DFT results

GGA-PBEsol run on LiAgClBr [P4/mmm] finished: elastic constant C13 = 32.47 GPa, elastic constant C33 = 74.37 GPa, elastic constant C44 = 10.80 GPa
rev-vdW-DF2 run on PbGeO2 [P4mm] finished: elastic constant C13 = 17.51 GPa, elastic constant C33 = 40.65 GPa, elastic constant C44 = 18.97 GPa, Poisson's ratio (Hill average) = 0.299